Calculated properties

When tetragonal Ti₂MoPd (space group P4/mmm) is calculated with optB88-vdW (remark: without LO-TO splitting), the ω_max(Γ) is 290 cm⁻¹. We ran GGA-PBEsol on hexagonal KLaO₂ (space group P6₃/mmc) (P = 10 GPa) and found that its VRH shear modulus G is 45.32 GPa, its modulus of elasticity (Hill average) is 120.0 GPa, its stiffness matrix element C11 is 210.4 GPa, its stiffness matrix element C12 is 101.0 GPa and its stiffness matrix element C13 is 72.89 GPa. We ran mBEEF on Hf3Zr3PtSb2 (space group P-62m) and found that its DOS near E_F (about ±0.2 eV) is 0.606 states/eV per atom. We ran HSE06 hybrid DFT on rhombohedral Lu₆TeO₁₂ (space group R-3) (keeping the Sc₆TeO₁₂ lattice) and found that its calculated E_g^dir is 5.218 eV. We ran r2SCAN+rVV10 on monoclinic C₃H₅ClN₂S (space group P2₁/c) and found that its cell volume per atom is 12.0 Å³ per atom. When tetragonal CaIn₂Te₄ (space group I422) (-4.5% (001) biaxial strain) is calculated with r2SCAN meta-GGA, the m_e* is 0.28 m_0. We ran r2SCAN meta-GGA on triclinic La₄ScGa₃O₁₂ (space group P-1) and found that its VRH shear modulus G is 87.33 GPa, its modulus of elasticity (Hill average) is 224.6 GPa, its ν_H is 0.286, its polycrystalline longitudinal elastic wave velocity v_l is 6.537 km/s and its transverse wave speed c_T in a polycrystalline solid is 3.580 km/s. When orthorhombic MoPtSi (space group Cmmm) is calculated with HSE06 hybrid DFT (remark: without LO-TO splitting), the ω_max(Γ) is 334 cm⁻¹. When orthorhombic TiCoPtAl (space group Pmma) (+1.5% uniaxial strain parallel to [010]) is calculated with r2SCAN meta-GGA, the maximum first-shell bond length around platinum is 2.844 Å and the average lateral strain is -0.588 %. When trigonal Hf₃Co₂NiSi₃ (space group P3m1) is calculated with MACE-MPA-0 (machine-learned potential), the formation energy per atom is -0.40 eV/atom. When rhombohedral Ni₂FeTaO₆ (space group R3) is calculated with PBEsol+SOC, the net magnetization is 0.50 μB per atom. We ran r2SCAN+D3(BJ) on monoclinic Ti₃SSe₅ (space group Cm) and found that its calculated E_gap is 0.00 eV.